DFT results

We ran HSE06 on a mercury vacancy in Cu2HgSiTe3Se (space group Cm, No. 8) and found that its (0/1-) defect level above the top of the valence band is 0.02 eV, its (0/1-) defect level below the bottom of the conduction band is 0.68 eV, its (1-/2-) defect level above the top of the valence band is 0.08 eV and its (1-/2-) defect level below the bottom of the conduction band is 0.62 eV.
When the (100) surface plane of yttrium diselenide (space group P21/c, No. 14) (a half-occupied layer of Se termination above Y, from the bulk band edges) is calculated with HSE06, the E_vac − E_VBM is 6.0 eV.
When a lanthanum-on-copper antisite in La3CuSiSe7 (space group P63, No. 173) (defect formation energy minimized over growth conditions) is calculated with r2SCAN+rVV10 with HSE06 band edges (remark: further charges may be stable), the formation energy (charge +2, Fermi level at VBM) is -0.05 eV.
We ran r2SCAN on an arsenic vacancy neighboring an oxygen atom occupying an arsenic lattice site in gallium monoarsenide (remark: the host may rearrange around O_As–v_As(+2); O_As–v_As can rearrange into a lower defect; v_As can rearrange into a lower defect) and found that its pairing energy for O(As) (q = +1) + V(As) (q = +1) -> (O(As)-V(As)) (q = +2) (> 0 is attractive) is 0.38 eV.
We ran r2SCAN on a randomly substituted solid solution of ZnGe0.893Si0.107As2 (space group I-42d, No. 122) and found that its formation energy per atom is -0.2 eV per atom.
When a germanium-on-tin antisite in SnGeS3 (space group P21/c, No. 14) is calculated with r2SCAN+rVV10 with HSE06 band edges, the ZPL of the conduction-band-to-defect transition (initial charge state -1) is 1.18 eV, the dFC (electron capture, initial charge state -1) is 0.89 eV, the average phonon energy ⟨ħω⟩ for electron trapping at a defect of charge -1 is 20 meV, the Huang–Rhys factor S (lower bound, electron capture, q = -1) is 43.8 and the configuration-coordinate crossing-point barrier for electron capture by the -1 charge state is 0.02 eV.
We ran r2SCAN with HSE06 band edges on a magnesium vacancy in Ca4MgSi2N6 (space group Fddd, No. 70) and found that its unpaired-electron count n_unp at a net charge of -1 is 1 and its unpaired-electron count n_unp at a net charge of -2 is 0.00.
We ran r2SCAN on the (010) surface plane of Ag3F8 (space group P21/c, No. 14) (F termination above Ag and F) and found that its theoretical forbidden gap width at the crystal surface is 0.72 eV.
When the (111) surface plane of Mn3AuN (space group Pm-3m, No. 221) (N termination above Mn3Au) is calculated with r2SCAN, the vacuum work function is 4.9 eV.
When the (201) surface plane of Ni3P2 (space group C2/m, No. 12) (Ni termination above P) is calculated with r2SCAN, the isotropic part of the surface stress tensor (positive for tension) is -1.2 N/m.
We ran r2SCAN+rVV10 on the (110) surface of HgZnSe2 (space group Pna21) (ending in ZnSe over ZnSe, from the bulk band edges) and found that its E_vac − E_CBM is 5.2 eV.
When oxygen vacancy (V(O)) diffusion in Ba3In2O6 (space group I4/mmm, No. 139) (ion charge: -2, path: the easiest that leads in all three directions) is calculated with r2SCAN on a learned potential's paths, the Em (3D) is 2.68 eV.
We ran r2SCAN on the (110) surface plane of GdMg3 (space group Fm-3m, No. 225) (GdMg3 termination above GdMg3) and found that its local moment on the gadolinium atoms nearest the surface is 7.60 Bohr magnetons.
We ran r2SCAN+rVV10 on dithallium carbonate (space group C2/m, No. 12) and found that its 1L electron affinity is 1.84 eV, its layer thickness d (between outermost atomic centres) is 3.42 Å, its stacking period per layer in the parent crystal is 5.14 Å and its shortest interlayer contact is 3.26 Å.
When an aluminum atom occupying a titanium lattice site in anatase titanium(IV) oxide is calculated with r2SCAN (remark: the host may rearrange around Al_Ti(+1)), the (1+/0) defect level above the top of the valence band is -0.02 eV.
When a fluorine atom occupying an oxygen lattice site in barium magnesium carbonate (space group R-3, No. 148) is calculated with r2SCAN with HSE06 band edges, the unpaired-electron count n_unp at a net charge of +1 is 0.00, the unpaired-electron count n_unp at a net charge of 0 is 1 and the unpaired-electron count n_unp at a net charge of -1 is 0.00.
When the (101) surface plane of Co2IrO6 (space group P42/mnm, No. 136) (O termination above Co, O and O, from the bulk band edges) is calculated with r2SCAN+U, the E_vac − E_VBM is 5.8 eV.
When an oxygen interstitial defect neighboring a silicon vacancy in 4H-carborundum is calculated with r2SCAN (remark: v_Si–O_i(-2) can rearrange into a lower defect; v_Si–O_i can rearrange into a lower defect), the (1-/2-) defect level above the top of the valence band is 2.26 eV.
When CdC2H3PO3·H2O (space group Pmn21, No. 31) is calculated with r2SCAN+rVV10, the energy per unit area required to peel a layer from the bulk is 16.3 meV/Å^2, the exfoliation energy per atom is 18 meV per atom, the exfoliation energy E_exf with the layer frozen at its bulk geometry is 19.9 meV/Å^2, the monolayer ionization potential is 6.20 eV and the 1L electron affinity is 1.57 eV.
When a randomly substituted solid solution of Ni0.5Mg1.5V2O7 (space group P21/c, No. 14) is calculated with HSE06, the theoretical VBM–CBM gap is 4.3 eV.
When the (10-10) surface of Sc2MgZn3 (space group P-3m1) (ending in ScZn over ScZn) is calculated with r2SCAN, the vacuum work function is 3.5 eV.
We ran r2SCAN on the (0001) surface plane of Sc2RuAl3 (space group P63/mmc, No. 194) (a half-occupied layer of Al termination above Sc) and found that its isotropic part of the surface stress tensor (positive for tension) is 2.0 N/m.
When the (021) surface of Ca2PN3 (space group Cmce) (ending in Ca over N, Ca (out of CaN), N (out of CaN), P, N and Ca) is calculated with r2SCAN, the unoccupied surface-state depth (Ec − Ess) is 1.33 eV and the isotropic part of the surface stress tensor (positive for tension) is 1.1 N/m.
We ran r2SCAN on the (101) surface of CaAuSn (space group Imm2) (ending in Ca over 2 Sn and, on the other side, ending in Ca over 2 Au) and found that its surface energy γ̄ (mean of top and bottom surfaces) is 1.03 J/m² and its average of the principal surface stresses (mean of both faces, tension positive) is 0.3 N/m.
When C on O's site next to Y on Hf's site in monoclinic HfO2 (space group P21/c) is calculated with r2SCAN, the (3+/2+) defect level above the top of the valence band is 1.79 eV, the (2+/0) defect level above the top of the valence band is 2.30 eV, the (0/2-) defect level above the top of the valence band is 2.55 eV and the (2-/3-) defect level above the top of the valence band is 2.92 eV.
When the (001) surface plane of ZrRh2Pt (space group P4/mmm, No. 123) (a half-occupied layer of Rh termination above ZrPt) is calculated with r2SCAN, the surface relaxation Δz of the outer Rh atoms (relative to the slab center, outward positive) is -0.23 Å.
We ran r2SCAN with HSE06 band edges on Ti on Al's site in Al2(CN2)3 (space group R-3c) (in equilibrium with the phases into which the crystal would decompose) and found that its formation energy (charge +1, Fermi level at VBM) is -1.28 eV, its formation energy (charge 0, Fermi level at VBM) is 0.99 eV, its formation energy (charge -1, Fermi level at VBM) is 4.83 eV and its formation energy (charge -2, Fermi level at VBM) is 9.51 eV.
When the (001) surface plane of Ca4N2S (space group Cmcm, No. 63) (CaS termination above Ca, from the bulk band edges) is calculated with HSE06, the E_vac − E_CBM is 1.2 eV.
When the (102) surface plane of L-antimony(III) oxide fluoride (Sb termination above F, O (out of OF), a half-occupied layer of Sb and OF, from the bulk band edges) is calculated with HSE06, the E_vac − E_CBM is 1.5 eV.
When the (100) surface of fluorite-type PtAl2 (space group Fm-3m) (ending in half a plane of Pt over 2 Al) is calculated with r2SCAN, the isotropic part of the surface stress tensor (positive for tension) is 0.7 N/m.
When a sulfur vacancy in CaSc2S4 (space group Pnma, No. 62) (Wyckoff position 4c at (0.47, 0.25, 0.28), growth conditions giving the defect its lowest formation energy) is calculated with r2SCAN with HSE06 band edges (remark: further charges may be stable), the formation energy (charge +2, Fermi level at VBM) is -1.64 eV and the formation energy (charge +1, Fermi level at VBM) is 0.53 eV.
When a lead atom occupying a bismuth lattice site in Bi2MgSe4 (space group R-3m, No. 166) is calculated with r2SCAN+rVV10 with HSE06 band edges, the (0/1-) defect level above the top of the valence band is 0.01 eV and the (0/1-) defect level below the bottom of the conduction band is 1.19 eV.